Q: What does r²SCAN give for an ordered alloy with B on 1 of 4 Al sites in AlN [P63mc] (wurtzite structure, neutral Al3BN4 cell of symmetry Cm, B fills whole (0001) planes, in tension along [0001], other stresses relaxed) (remark: the cell distorts with no load, and only one orientation of that was followed; B has broken a bond, so the cell is no longer wurtzite)?
A: The true stress at 15% elongation is 53.4 GPa, the true stress at 17.5% elongation is 54.4 GPa, the true stress at 18.8% elongation is 53.8 GPa and the true stress at 20% elongation is 51.7 GPa.

Q: What does r²SCAN give for cubic InAs (indium arsenide) [F-43m] (stretched along [111] with all other stress components relaxed to a constant 8 GPa hydrostatic pressure, stress and strain in excess of their hydrostatic values)?
A: The true stress at 15% elongation is 15.7 GPa, the true stress at 17.5% elongation is 17.4 GPa, the true stress at 20% elongation is 18.6 GPa, the true stress at 22.5% elongation is 19.2 GPa, the true stress at 25% elongation is 19.3 GPa and the true stress at 27.5% elongation is 19.0 GPa.

Task: estimate the RPBE result for La2O3 [P-3m1] (A-type structure, in tension along [2-1-10], other stresses relaxed) (remark: past the first instability in r2SCAN).
Answer: true stress at 22.5% elongation 10.8 GPa, true stress at 25% elongation 11.2 GPa, true stress at 27.5% elongation 11.5 GPa, true stress at 30% elongation 11.5 GPa and true stress at 32.5% elongation 11.2 GPa

Q: What does r²SCAN give for cubic PtAl2 (platinum dialuminide) [Fm-3m] (fluorite type, uniaxial deformation normal to (100), transverse strains held at zero) (remark: past the first instability in r2SCAN)?
A: The true stress at 27% elongation is 27.8 GPa, the true stress at 30% elongation is 29.1 GPa, the true stress at 33% elongation is 30.2 GPa, the true stress at 36% elongation is 31.1 GPa, the true stress at 39% elongation is 31.6 GPa and the true stress at 42% elongation is 32.0 GPa.

Q: What does PBEsol give for RuSi [Pm-3m] (under a constant hydrostatic pressure of 8 GPa, in tension along [100], other stresses relaxed, stress and strain counted from the hydrostatic state)?
A: The true stress at 1% elongation is 4.90 GPa, the true stress at 2.5% elongation is 11.7 GPa, the true stress at 5% elongation is 21.7 GPa, the true stress at 7.5% elongation is 28.0 GPa and the true stress at 8.8% elongation is 29.6 GPa.

Task: estimate the RPBE result for Ni3Sn4 [C2/m] (Ni3Sn4-type structure, axes b < c < a, β = 105°, in tension along [001], other stresses relaxed).
Answer: true stress at 1% elongation 1.05 GPa, true stress at 2.5% elongation 2.39 GPa, true stress at 5% elongation 4.10 GPa, true stress at 7.5% elongation 5.08 GPa, true stress at 8.8% elongation 5.32 GPa and true stress at 10% elongation 5.36 GPa

Q: What does PBEsol give for hexagonal V2AlC (vanadium aluminum carbide) [P63/mmc] (MAX phase, uniaxial tension along [10-10], all other stress components relaxed)?
A: The true stress at 15% elongation is 29.3 GPa, the true stress at 17.5% elongation is 30.5 GPa, the true stress at 20% elongation is 31.3 GPa, the true stress at 22.5% elongation is 32.0 GPa, the true stress at 25% elongation is 32.2 GPa and the true stress at 27.5% elongation is 32.2 GPa.

Task: estimate the PBEsol result for tetragonal NbAl3 (niobium trialuminide) [I4/mmm] (D0₂₂, uniaxial tension along [001], other stresses relaxed).
Answer: true stress at 1% elongation 2.65 GPa, true stress at 2.5% elongation 6.43 GPa, true stress at 5% elongation 12.2 GPa, true stress at 7.5% elongation 17.2 GPa, true stress at 10% elongation 21.4 GPa and true stress at 12.5% elongation 24.8 GPa

Q: What does r²SCAN give for an ordered substitutional alloy with Se occupying 1/8 of the As sites in GaAs (gallium arsenide) [F-43m] (neutral Ga8As7Se supercell, space group F-43m, uniaxial tension along [111], all other stress components relaxed)?
A: The true stress at 13.2% elongation is 9.98 GPa, the true stress at 13.8% elongation is 10.1 GPa, the true stress at 14.4% elongation is 9.78 GPa and the true stress at 15% elongation is 9.41 GPa.

Q: What does RPBE give for cubic Mo3Si (trimolybdenum silicide) [Pm-3n] (structure type Cr3Si, tensile axis ∥ [100], other σ_ij = 0)?
A: The true stress at 1% elongation is 3.70 GPa, the true stress at 2.5% elongation is 8.72 GPa, the true stress at 5% elongation is 15.9 GPa, the true stress at 7.5% elongation is 21.5 GPa, the true stress at 10% elongation is 26.0 GPa and the true stress at 12.5% elongation is 29.4 GPa.

Task: estimate the r²SCAN result for rhombohedral GeTe (germanium telluride) [R3m] (polar rhombohedral phase, uniaxial tensile stress along [2-1-10], lateral stresses relaxed).
Answer: true stress at 1% elongation 0.68 GPa and true stress at 2.5% elongation 1.66 GPa

Task: estimate the PBEsol result for an ordered substitutional alloy with Mg occupying 1/16 of the W sites in W (tungsten) [Im-3m] (W15Mg cell in Pm-3m, no net charge, uniaxial-stress tension in [100], other stress components zero).
Answer: true stress at 1% elongation 3.68 GPa, true stress at 2.5% elongation 8.66 GPa, true stress at 5% elongation 15.7 GPa, true stress at 7.5% elongation 20.9 GPa, true stress at 10% elongation 24.1 GPa and true stress at 12.5% elongation 25.7 GPa

Task: estimate the r²SCAN result for an ordered substitutional alloy with Sn occupying 1/16 of the Ru sites in Ru (ruthenium) [P63/mmc] (neutral Ru15Sn supercell, space group P-6m2, uniaxial tension along [0001], all other stress components relaxed) (remark: run without spin, though a magnetic state lies lower at the highest stress).
Answer: true stress at 1% elongation 4.72 GPa, true stress at 2.5% elongation 11.2 GPa, true stress at 5% elongation 20.7 GPa, true stress at 7.5% elongation 27.8 GPa, true stress at 8.8% elongation 30.1 GPa and true stress at 10% elongation 31.1 GPa

Q: What does r²SCAN give for cubic CaO (quicklime) [Fm-3m] (tensile axis ∥ [110], all other σ_ij = 0) (remark: past the first instability in r2SCAN)?
A: The true stress at 17.5% elongation is 22.0 GPa, the true stress at 20% elongation is 23.3 GPa, the true stress at 22.5% elongation is 24.2 GPa, the true stress at 25% elongation is 24.9 GPa, the true stress at 27.5% elongation is 25.2 GPa and the true stress at 30% elongation is 25.2 GPa.

Task: estimate the PBEsol result for orthorhombic NiGe (nickel germanide) [Pnma] (MnP-type, b < a < c, uniaxial tension along [100], all other stress components relaxed).
Answer: true stress at 15% elongation 9.22 GPa, true stress at 17.5% elongation 10.6 GPa, true stress at 20% elongation 11.9 GPa, true stress at 22.5% elongation 12.7 GPa, true stress at 25% elongation 13.0 GPa and true stress at 26.2% elongation 12.7 GPa

Q: What does r²SCAN give for TiAl [P4/mmm] (L10 structure, in tension along [101], other stresses relaxed) (remark: run without spin, though a magnetic state lies lower at the highest stress)?
A: The true stress at 13.8% elongation is 14.3 GPa, the true stress at 15% elongation is 14.3 GPa and the true stress at 17.5% elongation is 12.5 GPa.